ωB97X-D3(BJ) predicts that gaseous Y(iPr)Cl2⁺ (doublet, cation of: dichloro(isopropyl)yttrium) has a centre-to-ligand Y–C distance of 2.534 Å, a centre-to-ligand Y–Cl distance of 2.384 Å, a minimum bond angle θ(C–Y–Cl) of 112 deg, a maximum bond angle θ(C-Y-Cl) of 117 deg and a Cl-Y-Cl bond angle of 121 deg.